First-principles data

r²SCAN+rVV10 predicts that Mg2Al2Se3S2 [P-3m1] (temp. 600 K) has a 50% quantile of the κL-weighted phonon frequency distribution for a 100 nm grain size of 86 cm-1 and a 90% quantile of the κL-weighted phonon frequency distribution for a 100 nm grain size of 134 cm-1.
r²SCAN + SOC predicts that electrons in NaCl-type sodium iodide has a thermoelectric power (TEP) at 900 K with doping of 1e+18 per cubic centimetre of -475 μV K⁻¹, a thermoelectric power (TEP) at 900 K with doping of 1e+19 per cubic centimetre of -280 μV K⁻¹ and a thermoelectric power (TEP) at 900 K with doping of 1e+20 per cubic centimetre of -113 μV K⁻¹.
HSE06 + SOC gives electrons in C10H8CdN2O4S [P-421m] (remark: The electrons are so heavy that they may hop rather than move in bands, which the calculation assumes) a thermoelectric power (TEP) at 300 K with doping of 1e+18 per cubic centimetre of -722 μV K⁻¹, a thermoelectric power (TEP) at 300 K with doping of 1e+19 per cubic centimetre of -524 μV K⁻¹, a thermoelectric power (TEP) at 300 K with doping of 1e+20 per cubic centimetre of -326 μV K⁻¹ and a thermoelectric power (TEP) at 300 K with doping of 1e+21 per cubic centimetre of -126 μV K⁻¹.
r²SCAN+rVV10 predicts that C10H8CdN2O2S2 [P21/c] has an rms displacement of O along the a axis at 298 K of 0.125 Å, an RMS atomic displacement (O, b axis, 298 K) of 0.151 Å, a root mean square atomic displacement (O, ∥ c, 298 K) of 0.148 Å, an rms displacement of S along the a axis at 298 K of 0.141 Å, an RMS atomic displacement (S, b axis, 298 K) of 0.151 Å and a root mean square atomic displacement (S, ∥ c, 298 K) of 0.144 Å.
r²SCAN+rVV10 gives Ba2MnHfSe5 [Cmc21] (temp. 300 K) a κL,a of 2.0 W/(m·K), a lattice contribution to the b-axis thermal conductivity of 0.71 W/(m·K) and a lattice thermal conductivity κl in the c direction of 0.88 W/(m·K).
r2SCAN predicts that Hg3BeTe4 [I-42m] has a temperature derivative of the energy gap at 300 K of 0.18 meV/K, a band gap ZPR of -29 meV, a total bandgap shift (zero-point + thermal) at 300 K of 34 meV, a band gap shift ΔEg at 300 K relative to 0 K of 63 meV and an average electronic dielectric constant of 11.60.
r2SCAN gives Ca11Si4O18S [I4/mmm] a Kurtz–Perry effective second-harmonic generation coefficient dKP of 0.00 pm/V and a d_max for E(2ω) ∥ E(ω) of 0.00 pm/V.
r²SCAN + SOC predicts that LiYGa4 [P-6m2] (remark: The undoped crystal's own electrons and holes change the coefficient by 10 μV/K or more up to 10²⁰ per cm³ at 300 K, up to 10²⁰ at 600 K and up to 10²⁰ at 900 K, and the second set's often at heavier doping and lower temperature too. Those values, of which some even have their sign reversed, hang on the overlap, and on giving electrons and holes the same relaxation time. r2SCAN can close a real gap. HSE06 gives these bands no gap) has a ratio of electrical conductivity to relaxation time at 300 K without doping of 65 ×10¹⁸ per Ω m s, a ratio of electrical conductivity to relaxation time at 600 K without doping of 67 ×10¹⁸ per Ω m s and a ratio of electrical conductivity to relaxation time at 900 K without doping of 72 ×10¹⁸ per Ω m s.
r2SCAN gives SrPd2Al [Pmmn] a phonon energy at which the cumulative resistivity at 77 K reaches 50% of its total of 10 meV.
r²SCAN+rVV10 gives Rb3BAs2 [C2/c] a high-frequency edge of the phonon DOS of 1025 cm-1, a highest long-wavelength LO phonon frequency ωLO of 1025 cm-1, an average phonon frequency of 164 cm-1, a Debye temperature from the mean phonon frequency of 315 K, a width of the widest forbidden frequency range between phonon bands of 634 cm-1 and an E_ZPE of 30.6 meV/atom.
r²SCAN+U gives Cs2VF6 [Immm] an average self-force constant of Cs of 31 N/m, an average self-force constant of V of 556 N/m and an average self-force constant of F of 113 N/m.
r²SCAN+U gives MgTi2O4 [Imma] a 1D u_rms(Mg) at 298 K of 0.075 Å, a 1D u_rms(Ti) at 298 K of 0.071 Å and a 1D u_rms(O) at 298 K of 0.077 Å.